Computed values

Ga1 In1 O4 Zn1 (space group R3m), Mn_Zn, modeled as ordered, defect of charge +3 with 2 unpaired spins, ignoring phonon scattering by free carriers, mean over all directions
functional: r²SCAN + T-matrix and Boltzmann transport
remark: this method missed its lab check on dopants that give free carriers; the defect's scattering is probably a little low; leaves out scattering by the defect's spin or reorientation; the real, disordered material conducts heat much less well
defect concentration for a 10% reduction in lattice thermal conductivity at 300 K: 1.3e+19 cm^-3
defect concentration for a 50% reduction in lattice thermal conductivity at 300 K: 3.1e+20 cm^-3

wurtzite AlN (space group P63mc), Cr on Al's site, neutral, 3 unpaired electrons, averaged over directions
functional: HSE06 (partly with r²SCAN force constants) + T-matrix and Boltzmann transport
remark: the same calculation in r2SCAN missed its lab check; leaves out scattering by the defect's spin or reorientation; from a small supercell, whose images affect the defect strongly; the force constants are rough
defect concentration for a 10% reduction in lattice thermal conductivity at 300 K: 3.5e+18 cm^-3
defect concentration for a 50% reduction in lattice thermal conductivity at 300 K: 6e+19 cm^-3

4H-SiC (space group P63mc), interstitial Cl, 4H polytype, charge +1, no free-carrier scattering, averaged over directions
functional: r²SCAN + T-matrix and Boltzmann transport
remark: this method missed its lab check on dopants that give free carriers; the defect's scattering is probably a little low
defect concentration for a 10% reduction in lattice thermal conductivity at 300 K: 4.7e+18 cm^-3
defect concentration for a 50% reduction in lattice thermal conductivity at 300 K: 9.4e+19 cm^-3

wurtzite ZnO, B_O, defect charge +3, off-center B resembling an interstitial next to a vacancy, scattering by free carriers excluded, mean over crystal directions
functional: r²SCAN + T-matrix and Boltzmann transport
remark: this method missed its lab check on dopants that give free carriers; the defect's scattering is probably a little low
defect concentration for a 10% reduction in lattice thermal conductivity at 300 K: 3.5e+18 cm^-3
defect concentration for a 50% reduction in lattice thermal conductivity at 300 K: 5.1e+19 cm^-3